Calculated properties

According to HSE06 on r²SCAN geometries, an O atom (neighbours Zn at 1.83 Å (which has 3 O), Zn at 1.89 Å (4 O), Zn at 2.00 Å (4 O); 2.74 Å from the defect) at an O vacancy (charge +1; the missing O was bonded to 2 In and 2 Zn; nearest metals Zn at 2.1 Å, In at 2.1 Å, Zn at 2.2 Å, In at 2.3 Å and Ga at 3.7 Å) in In-Ga-Zn oxide (amorphous, 5:1:6 metal atomic ratio) (remark: a learned potential made the glass; the structure isn't a minimum in HSE06; it may ionize in a larger cell; this form is never the stable one in HSE06) has an integrated s spin density within the atom's PAW sphere of 0.006 electrons and a p contribution to the atom's net spin in its projector augmented-wave (PAW) sphere of 0.027 electrons.

At the PBEsol on HSE06 geometries level, the boron-aluminum pair (B(N)–Al(B)) in h-BN [P6₃/mmc] (at the measured lattice, charge -1, spin 1/2, about Cs symmetry, nucleus: B with 3 B at 1.62 to 1.82 Å and 1 Al at 1.91 Å, part of the defect and with the most spin) shows a ¹¹B isotropic HFCC of 157 MHz, an axial part b of the boron-11 hyperfine tensor (where A∥ = a + 2b) of 28.9 MHz, a ¹¹B quadrupolar coupling constant C_Q of 2.74 MHz and a N↑ − N↓ in the atom's Voronoi cell of 0.466 electrons.

At the rev-vdW-DF2 level, Ir(cyclo[CCH₂CH₂CHCHCH₂CH₂CH])(C5H4Et)/Ir(100) (remark: an adsorbate's ring lies on the surface, and has nearly left its metal) shows a minimum Ir(ads)-Ir(surf) bond distance of 2.52 Å, a minimum adsorbate–surface C–Ir distance of 2.07 Å, a max. C-C bond length (adsorbate) of 1.55 Å and a longest iridium-carbon bond length in the adsorbate of 2.10 Å.

At the ωB97X-D3(BJ) level, the transition state of the gas-phase ligand exchange TaH3Cp2 + AlCl3 → TaH3CpCl + AlCpCl2 (singlet path, step 2 of 2) shows a Ta-C bond length (bond that breaks during the reaction) of 2.56 Å, a tantalum-carbon bond order from Mayer analysis for the bond that the reaction breaks of 0.52, an Al-Cl bond length (bond that breaks during the reaction) of 2.24 Å, an aluminum-chlorine bond order from Mayer analysis for the bond that the reaction breaks of 0.74, a Ta-Cl bond distance (bond that forms during the reaction) of 2.57 Å and a Ta-Cl MBO (bond formed on reaction) of 0.47.